When La$_2$Ba$_3$Sb$_4$ in P$\bar{1}$ is calculated with r2SCAN, the density is 5.68 g/cm³, the E$_{compound}$ − E$_{competing}$ phases is 34 meV per atom and the E$_{coh}$ is 4.08 eV/atom.
We ran r2SCAN on ZnPbCs$_2$O$_4$ in I$\bar{4}$ and found that its formation energy from the elements is -1.38 eV/atom.
We ran r2SCAN on Fe$_6$Mn$_2$Zr(103) surface in I4$_1$/amd and found that its surface energy is 2.27 J/m^2.
When FeMoCl6 in P-62m is calculated with r²SCAN+U+rVV10, the net magnetic moment μ is 0.00 μB per atom.
When SnZrGeO$_6$ in P321 is calculated with r²SCAN+U+rVV10, the density is 6.24 g/cm³.
When Ti$_3$C in P6$_3$/mmc is calculated with r2SCAN (remark: the magnetic order is undecided), the maximum on-site magnetic moment is 0.42 Bohr magnetons, the magnetization is 0.00 T, the abs(P(E$_F$)) is 0.00 % and the lowest energy among non-FM spin configurations, referenced to FM is -2 meV per magnetic atom.
When Ga$_2$Cu$_3$Sb$_3$ in P2$_1$/c is calculated with r²SCAN+rVV10, the volume is 21.2 Å³ per atom.
When CdAuCuO in Pmma is calculated with r2SCAN, the density is 10.08 g/cm³, the E$_{compound}$ − E$_{competing}$ phases is 202 meV per atom, the E$_{coh}$ is 3.26 eV/atom and the DOS(E$_F$) is 0.17 per eV per atom.
We ran r2SCAN on WZrNiN$_4$ in P$\bar{1}$ and found that its volume is 12.1 Å³ per atom.
When GaBAs$_2$ in I$\bar{4}$2d is calculated with r²SCAN+rVV10, the density is 5.44 g/cm³, the E$_{compound}$ − E$_{competing}$ phases is 105 meV per atom and the E$_{coh}$ is 4.04 eV/atom.
We ran HSE06 on CON2S2 in C2/c and found that its calculated band gap is 1.49 eV.
When Mn$_3$ZnO$_4$ in I$\bar{4}$2m is calculated with r²SCAN+U, the volume is 12.9 Å³ per atom.
When ZnSrTe$_2$ in Cc is calculated with r2SCAN, the volume is 33.2 Å³ per atom.
When GaMn$_2$AgTe$_4$ in C2 is calculated with derived from the RPA on the spins' coupling (on r²SCAN+U's orbitals), the ΔE$_{RPA}$ = E(FM) − E(lowest antiparallel order) is 254 meV per magnetic atom.
We ran r2SCAN on La3AgO5 in P3m1 and found that its maximum on-site magnetic moment is 0.11 Bohr magnetons, its magnetization is 0.01 T, its abs(P(E$_F$)) is 27 % and its lowest energy among non-FM spin configurations, referenced to FM is 8 meV per magnetic atom.
We ran r2SCAN on ZnCo$_2$Ti$_8$C$_8$ in I4/mmm and found that its net magnetic moment μ is 0.00 μB per atom.